Calculated properties

Within HSE06 ΔSCF on r2SCAN+rVV10 geometries, a Si atom (in SiH3; bonded to 3 H, and to O of the surface) of the adsorbed product of the step O-H* + SiH3(NiPr2) → O-SiH3* + HNiPr2 on α-quartz SiO2(10-10) with 7.6 vicinal silanols per nm² (coverage 0.76 per nm²) (remark: not checked against measurements; the product may have lower forms) is found to have a Si 2p3/2 XPS chemical shift vs. the Si atom bonded to 3 H and N in the free SiH3(NiPr2) molecule of 0.99 eV.